Computed values

Crystal  Space group  Case  Method  Remark  Substitutional energy [eV]
HfSn3S8  Pm  Sb substituting for Sn (site 2 of 3), 1 in 6  r2SCAN+rVV10  -  0.8
In6AlP3As4  Cm, #8  Si replacing As (site 4 of 4), 1 in 12  PET-MAD-S 1.6 (machine-learned potential)  -  1.3
In4Al3As7  Imm2  Te substituting for As (next to 3 Al and 1 In), 1 in 14  HSE06  doubtful  1.2
MnFePt2Ni4  C2/m, #12  Al replacing Fe, 1 in 4  SevenNet-l3i5 (machine-learned potential)  -  -1.2
Ba2CuGa7  C222, #21  Al replacing Ga (site 1 of 5), 1 in 21  HSE06  -  0.1
Pt2In3  P-3m1  Fe substituting for In (6-fold site), 1 in 18  PET-OMat-S (machine-learned potential)  -  0.9
CsRb2IrO4  I-4m2, #119  N replacing O, 1 in 16  r2SCAN  -  3.2
NaBaAgSnSe4  I-4, #82  Pb replacing Na, 1 in 4  MACE-MPA-0 (machine-learned potential)  -  1.3
WCr4Al  F-43m, #216  Sb replacing Cr, 1 in 16  vdW-DF-C09  doubtful: it includes the strain energy of another functional's geometry  2.3
Pt7Ag5  P2/m, #10  Au replacing Ag (next to 5 Ag and 7 Pt), 1 in 10  PBEsol  -  -0.1
Mg6LaIn2  P4/mmm  Ga substituting for In, 1 in 8  rMS-RPBEl  doubtful: it includes the strain energy of another functional's geometry  -0.2
Cd2ZnSSe2  Pm, #6  Te replacing Se (site 3 of 4), 1 in 8  HSE06  -  0.6
La2Y2Ge2O  I4/mmm  Cl substituting for O, 1 in 5  HSE06  -  4.8
A15 Mo3Ir  -  Cu replacing Ir, 1 in 8  HSE06  -  1.0
cinnabar CdTe  -  Ca replacing Cd, 1 in 12  PBEsol  -  -2.2
HgInAsSe  R3m, #160  Cd replacing In, 1 in 7  r2SCAN  -  1.0